Simulation summary

molecular O2 at an interstitial site in a-InGaZnO4 generated with a cooling rate of 3 K/ps (averaged over sites neighbouring voids) was studied in HSE06 (remark: a learned potential made the glass; not checked against measurements, and a related check on crystals missed), where its effective Hubbard correlation energy U of the defect equals 0.22 eV.